HSE06 run on diamond cubic Si, tantalum in an interstitial position, global-minimum configuration found for each charge state (remark: the spin is unsure) finished: (0/+) defect level above the top of the valence band = 0.62 eV, pressure coefficient of the (+1/0) charge transition level with respect to the valence band edge = -16 meV/GPa, linear pressure coefficient of E_CBM − ε(+1/0) = -2 meV/GPa [measured: Si (Fd-3m): defect level below the conduction band = 0.58 eV (for Ta, donor, interstitial)]
HSE06 + one-dimensional multiphonon theory run on indium gallium zinc oxide InGaZnO4 (P2/m), nitrogen in an interstitial position, cation-ordered structure, total magnetic moment 1 μB for q = +2 and 2 μB for q = +1, metastable configuration at q = +2 (remark: one charge is never the lowest (negative U); other routes probably dominate; such values missed their lab check badly, and real capture can be far faster) finished: direct NMP electron capture cross section, 300 K, charge state +2 = 2.4e-16 cm², direct NMP electron capture cross section, 150 K, charge state +2 = 2.9e-16 cm², direct NMP electron capture cross section, 450 K, charge state +2 = 2.3e-16 cm², direct multiphonon electron capture coefficient at 300 K for the defect in charge state +2 = 5.7e-09 cm³/s, apparent activation energy for thermally activated electron capture, from σ_n(T) near 300 K, capture at charge +2 = 0.00 eV
LC-ωPBE-D3(BJ)/SMD//B3LYP-D4 run on aqueous-phase hydrolysis of the Ge-Si linkage by water in the GeH(SiH3)2-SiH3 cluster representing SiGe, 3 additional explicit water molecules, pure water, direct pathway without an adduct (remark: this method missed its lab check; ωB97M-V's barriers for Ge and SiGe are far above those from measured etch rates) finished: ΔG‡ at 25 °C (maximum rise in G from the reactants or any prior minimum) = 205.8 kJ mol⁻¹, log10 of the Eyring rate constant per bond (s⁻¹) in pure water at 25 °C = -23.3
rev-vdW-DF2 run on reaction 4 CoAl(s) + Co(Me-amd)2(g) → 4 AlN(s) + 5 Co(s) + 7/2 C(s) + 9/2 CH4(g), Me-amd: N,N'-dimethylacetamidinate (remark: this method missed its lab check, putting depositions too far uphill) finished: electronic energy change of the reaction, ΔE = -11.40 eV, free energy change of the reaction at 200 °C, 1 bar of each gas = -13.18 eV, free energy change of the reaction at 300 °C, 1 bar of each gas = -13.47 eV, free energy change of the reaction at 400 °C, 1 bar of each gas = -13.74 eV
PBE0-D3(BJ)/SMD//B3LYP-D4 run on aqueous-phase scission of the silicon–oxygen bond in SiF3-OSi(OSiH3)3 (a molecular model for SiO2) by HF, 3 additional explicit water molecules, 1 M etchant, associative mechanism (remark: this method missed its lab check) finished: ΔG‡ at 25 °C (maximum rise in G from the reactants or any prior minimum) = 34.8 kJ mol⁻¹, log10 of the Eyring rate constant per bond (s⁻¹) at 25 °C and 1 M etchant = 6.7
RPBE run on Si substituting for Ni at the metastable form of the coincidence interface of Si-terminated NiSi2(111) with N-terminated TiN(111), interface area per antisite atom 0.88 nm², commensurate at 7:12 surface cells, 10.9° twist, TiN strains -2.8% / -2.8% (remark: the same calculation in r2SCAN missed its lab check; an idealized interface, with no sites tried inside the TiN; the clean interface may be only metastable; the conductor would break within itself first; the fracture surfaces are metastable) finished: Rice–Wang change in the work of separation per antisite atom on the TiN fracture surface (negative if embrittling) = -0.78 eV
HISS run on CuAu-type InGaAs2, platinum substituting for gallium, total magnetic moment 1 μB for q = 0 and 0 μB for q = -1 (remark: such values missed their lab check) finished: emission FWHM at 0 K for electron capture in charge state 0 = 0.10 eV, free-to-bound emission linewidth at 0 K (hole capture in charge state -1) = 0.11 eV
scalar-relativistic r2SCAN run on free pair of neutral selenium and barium atoms, lowest of the calculated electronic states finished: HOMO energy at 0.3 Å = -3.95 eV, HOMO energy at 0.35 Å = -2.95 eV, HOMO energy at 0.4 Å = -4.10 eV, HOMO energy at 0.45 Å = -3.37 eV, HOMO energy at 0.5 Å = -3.41 eV, HOMO energy at 0.6 Å = -3.28 eV
HSE06 ΔSCF on r2SCAN+rVV10 geometries run on a-SiO2 (4.1 Si-CH3/nm²), C atom (in C4H10Al; bonded to 3 H and C; one of 2 alike) of reacted AlEt3 (split into C4H10Al (on O) and C2H5 (on Si)), surface concentration Γ = 0.69 nm⁻² (remark: its lab check passed, but had no case like this; one small patch, and a learned potential made the glass; other products may be lower) finished: C 1s core-level binding energy (CLBE, from the surface's pre-adsorption vacuum level, aligned to one measured peak) = 290.22 eV
r2SCAN+rVV10 run on clean Ru(0001), bis(ethylcyclopentadienyl)ruthenium adsorbed on a full inhibitor layer of methoxytrimethylsilane (bound by SiMe3(OMe) → SiC4H11O* + ½ H2; 2.5 per nm²), less one molecule per cell,, in-plane cell area 1.57 nm² (remark: not checked against measurements) finished: non-dissociative adsorption energy (negative if bound) = -1.11 eV
r2SCAN ΔSCF on r2SCAN+rVV10 geometries run on Si3N4 (amorphous, 4.3 NH2 + 4.3 NH per nm²), C atom (bonded to 3 H and N; one of 8 alike) of intact adsorbed Sn(NMe2)4, surface concentration Γ = 0.86 nm⁻² (remark: its lab check passed, but had no case like this; one small patch, and a learned potential made the glass; the surface is metastable, as it has a lower form; partly dissociated, with a bond stretched by over 18%; a bond of the surface opens) finished: C 1s core-level binding energy (CLBE, from the surface's pre-adsorption vacuum level, aligned to one measured peak) = 290.09 eV
scalar-relativistic Hartree-Fock run on free pair of neutral potassium and silver atoms, lowest-lying state found, central collision (b = 0), energy in the centre-of-mass frame (remark: not checked against measurements) finished: internuclear separation at closest approach for E = 1 eV = 2.332 Å, internuclear separation at closest approach for E = 3 eV = 2.039 Å, internuclear separation at closest approach for E = 10 eV = 1.682 Å, internuclear separation at closest approach for E = 30 eV = 1.375 Å, internuclear separation at closest approach for E = 100 eV = 1.061 Å, internuclear separation at closest approach for E = 300 eV = 0.816 Å
r2SCAN with HSE06 band edges + a hydrogenic model with r2SCAN's band mass run on c-In2O3, phosphorus in an interstitial position, optimal growth conditions for doping, P at -1.35 eV on a chemical-potential scale where the pure element is 0 (remark: a lower state may be missing; not checked against measurements) finished: charge-state +2 formation energy (E_F at the VB maximum) = -1.46 eV, charge-state +1 formation energy (E_F at the VB maximum) = 1.04 eV, charge-state 0 formation energy (E_F at the VB maximum) = 3.62 eV
r2SCAN-D4//PBE0-D3(BJ) run on gas-phase reaction Rh(EtCp)(CO)2 + NH3 → Rh(NH2)(CO)2 + EtCpH (remark: not checked against measurements) finished: enthalpy of reaction at 298 K = 174.1 kJ mol⁻¹
PBEsol ΔSCF on r2SCAN geometries run on a-HfO2/a-SiO2 MIM structure (TiN(001) electrodes, added O dose of 1.7 × 10¹⁴ atoms/cm²), Hf atom (bonded to 7 O at 2.04 to 2.57 Å; 2.9 Å into the amorphous HfO2 from the electrode's outer plane) in a stack (remark: atoms' shifts narrowly missed their lab check; one small model of the interface; a final state screened by an electron from the metal, up to 1 eV under the poorly screened one; the oxide's binding energies are probably too high) finished: Hf 4f binding-energy shift from gaseous HfF4 (Fermi-level reference for the solid, vacuum-level reference for the gas) = -8.01 eV
ωB97M-V//ωB97X-D3(BJ) run on gaseous PbMe⁻, anion of: methyllead finished: lowest-energy spin multiplicity = 3
r2SCAN + Boltzmann transport with a constant mean free path run on fluorite-type PtAl2 (Fm-3m), r2SCAN structure (remark: not checked against measurements) finished: three-axis average of the transverse orbital MR at a field-mean free path product of 100 T nm = 0.35 %, three-axis average of the transverse orbital MR at a field-mean free path product of 1000 T nm = 14 %, longitudinal orbital magnetoresistance Δρ/ρ at Bℓ = 100 T nm, averaged over three axes = 0.31 %, longitudinal orbital magnetoresistance Δρ/ρ at Bℓ = 1000 T nm, averaged over three axes = 9.5 %
PBEsol on rescaled r2SCAN geometries run on titanium nitride TiN (Fm-3m), V_Ti–I complex, I neighbouring 6 N and 4 Ti, vacancy creation included, I from HI precursor giving off H2, Ti removed to its elemental phase (remark: not checked against measurements) finished: heat of solution without zero-point correction = 12.87 eV, solution energy with zero-point vibrational energy (ZPVE) evaluated at the r2SCAN level = 12.90 eV
HSE06 run on 2H-MoS2 (P6_3/mmc), zinc substituting for molybdenum finished: nearest-neighbour Zn–S distance, charge state 0 = 2.46 Å, Δr(Zn) from the lattice site, q = 0 = 0.06 Å, nearest-neighbour Zn–S distance, charge state -1 = 2.47 Å, Δr(Zn) from the lattice site, q = -1 = 0.07 Å, nearest-neighbour Zn–S distance, charge state -2 = 2.45 Å, Δr(Zn) from the lattice site, q = -2 = 0.06 Å
r²SCAN run on Mo (Im-3m), under [111] uniaxial tensile stress finished: true tensile stress at 15% strain = 24.9 GPa, true tensile stress at 17.5% strain = 27.8 GPa, true tensile stress at 20% strain = 30.0 GPa
transition-state theory on rev-vdW-DF2//r2SCAN+rVV10 run on amorphous HfO2 surface with an OH density of 6.7 nm⁻², dimethylbis(methylcyclopentadienyl)hafnium adsorbed, in-plane cell area 1.19 nm² (remark: not checked against measurements; crowded by its periodic images; one patch of a glass that a learned potential made) finished: Arrhenius E_des for intact molecular desorption at 250 °C = 1.04 eV, log10[k_des,mol (s⁻¹)] at 150 °C = 5.6, log10[k_des,mol (s⁻¹)] at 250 °C = 8.0, log10[k_des,mol (s⁻¹)] at 350 °C = 9.6, log10[k_des,mol (s⁻¹)] at 450 °C = 10.7
r²SCAN run on a-In-Ga-O (cation ratio In:Ga = 2:1), In atom (with a share of the trapped electrons; neighbours O at 2.17, 2.18 and 2.19 Å; nearest metal In at 2.90 Å; 3.46 Å from the defect) at interstitial H (charge -1; as a hydroxyl; nearest metals Ga at 2.4 Å, In at 2.6 Å, In at 2.6 Å, Ga at 2.8 Å and In at 2.9 Å) (remark: such values missed their lab check, which had only other elements; a learned potential made the glass; metals trap two of the electrons, and in HSE06 such forms are almost never as stable as charge +1) finished: QCC C_Q for In-115 = -331 MHz, EFG asymmetry parameter η = 0.44
ωB97M-V//r2SCAN+rVV10 run on adsorbed NH on a bare α-Al2O3 (0001) surface, non-dissociative adsorption, θ = 0.73 nm⁻² (remark: not checked against measurements) finished: adsorption energy (negative if bound) = -1.68 eV
r2SCAN on PBEsol geometries run on HfAl intermetallic (Cmcm), random distribution of hafnium vacancies, concentration 12% on the hafnium sublattice, 6.2 per 100 sites overall finished: DOS at E_F = 0.57 states/(eV atom)